Calculated properties

Within SCAN, monoclinic HfO2 (remark: doubtful: it includes the strain energy of another functional's geometry) is found to have a ΔE_f of -3.93 eV per atom. As measured, it has a formation enthalpy of -1145 kJ/mol (monoclinic).